Formula  Space group  Case  Theory  Remark  Result
Sc6Au5Ga  Cmmm  -  r²SCAN+SOC  doubtful: it includes the strain energy of another functional's geometry  enthalpy of formation -0.88 eV per atom
2H delafossite AgAlO2  -  In_{Ag}, 25% In doping  optPBE-vdW  -  calculated energy separation between the highest filled and lowest empty states 0.000 eV
Mg3CdSn2O8  C2/m  In_{Sn}, 1-in-4 replacement  DFT (LDA)  -  cell spin magnetic moment 0.904 Bohr magnetons; maximum atom-resolved spin moment 0.148 Bohr magnetons
V2WTa2C5  R3m  -  DFT-r2SCAN  -  a-axis length 3.068 Å; lattice constant c 37.31 Å
ScW  P4/nmm  (101)-oriented surface, slab thickness = 11.8 Å  DFT-HSE06  -  calculated band-gap energy 0.00 eV
Y2TeSe  P4mm  I_{Te}, 1-in-8 replacement  HISS  -  electronic density of states near the Fermi level (within about 0.4 eV) 0.388 states/eV per atom
Ba2HgO2Br2  C2/m  (010) surface, 4.2 Å film  mBEEF  -  calculated band-gap energy 3.97 eV
TiMnPd6  P4/mmm  Vac_{Pd}× (next to 8 Pd and 4 Ti), simulation box of 32 atoms  PBEsol+DMFT  -  largest paramagnetic-state d-shell local moment at long times 4.144 Bohr magnetons; maximum instantaneous local moment of a d shell 4.216 Bohr magnetons
HfTiAsP  P-3m1  (11-20)-oriented surface, slab thickness = 9.0 Å  DFT-HSE06  -  E_vac − EF 4.03 eV
BaAlSnH  P3m1  Vac_{Ba}×, 36-atom supercell, referenced to the pure elements  MACE-MPA-0 (machine-learned potential)  -  E_f 2.98 eV
SrLu2F8  C2/m  -  DFT-HSE06  -  photon energy at which the absorption coefficient reaches 10 μm⁻¹ 10.70 eV; reflectivity at 589 nm 4.111 %; 589 nm refractive index 1.509; k at 589 nm 0.000; 193 nm refractive index 1.586; k at 193 nm 0.000
AgCu4AuSn2  Amm2  Cu_{Au}×, simulation box of 32 atoms  BEEF-vdW  -  electronic density of states near the Fermi level (within about 0.4 eV) 0.265 states/eV per atom
BeHgS2  Pmn21  (100)-oriented surface, slab thickness = 5.5 Å  DFT-PBEsol  -  valence band maximum below the vacuum level 6.19 eV
Ca2Ir5B4  Fmmm  -  OFR2  -  electronic density of states near the Fermi level (within about 0.4 eV) 0.333 states/eV per atom
Ru2Al3  I4/mmm  Cr substituting for Al (next to 6 Al and 8 Ru), 1 in 15  DFT-r2SCAN  -  electronic density of states near the Fermi level (within about 0.4 eV) 0.367 states/eV per atom; DOS spin polarization near EF 15.30 %; cell spin magnetic moment 2.608 Bohr magnetons; maximum atom-resolved spin moment 2.666 Bohr magnetons
La2ZnSi  P21/m  -  DFT-PBEsol  -  cell volume per atom 25.4 Å³/atom
Y3Co  Pnma  (100)-oriented surface, slab thickness = 10.3 Å  DFT-PBEsol  -  E_vac − EF 2.82 eV
Zr3TaN2  Cmcm  -  HISS  -  electronic density of states near the Fermi level (within about 0.4 eV) 0.326 states/eV per atom
Sr2UCu2S5  C2/m  -  DFT-PBEsol  -  enthalpy of formation -1.40 eV per atom
Mg3Hf2ZrN6  C2/m  -  PET-OMat-S (machine-learned potential)  -  cell volume per atom 11.4 Å³/atom
ZnWO4  P21/c  (001) surface, 5.1 Å film  HISS  -  valence band maximum below the vacuum level 8.96 eV
Ni5Cu4  I4/mmm  -  DFT-PBEsol  -  a-axis length 7.443 Å; lattice constant c 3.484 Å; mass per unit volume 9.425 g/cm³; avg. NN distance rNN 2.463 Å; shortest nearest-neighbor distance 2.462 Å
β-Y2Si2O7  C2/m  Ru substituting for Si, 1 in 6  HISS  -  calculated largest spacing between adjacent energy levels near the Fermi level 4.146 eV; calculated energy separation between the highest filled and lowest empty states 4.146 eV
MgHg2Te3  Imm2  (010) surface, 20.6 Å film  DFT-HSE06  -  avg. NN distance rNN 2.798 Å; film thickness measured between the outermost atomic centers 18.80 Å; shortest nearest-neighbor distance 2.767 Å
Sn2Ge3Si3  Amm2  Al_{Sn}, 1-in-8 replacement  PET-OMat-S (machine-learned potential)  -  ΔE_sub -0.05 eV
Co3Se4  I41/amd  -  DFT-r2SCAN  -  a-axis length 6.921 Å; lattice constant c 9.794 Å
WRu2Zn  P4/mmm  (110)-oriented surface, slab thickness = 6.5 Å  DFT-HSE06  doubtful: it includes the strain energy of another functional's geometry  surface energy σ 2.71 J/m²
rock-salt HfC  Fm-3m  -  DFT-r2SCAN  -  electronic density of states near the Fermi level (within about 0.4 eV) 0.130 states/eV per atom
Nb2Ni2GeSi  Pmc21  -  r²SCAN+rVV10  -  electronic density of states near the Fermi level (within about 0.4 eV) 0.587 states/eV per atom
CaHgO2  R-3m  -  DFT-r2SCAN  -  calculated band-gap energy 2.82 eV
TiMoAlC  P63mc  -  v2-sregTM  -  calculated band-gap energy 0.00 eV
SrAgVO4  P21/m  Ti_{V}, 1-in-4 replacement  DFT-r2SCAN  doubtful: it relaxed to a cell whose proportions differ from the given one's by over 8%  cell spin magnetic moment 1 Bohr magnetons; maximum atom-resolved spin moment 0.305 Bohr magnetons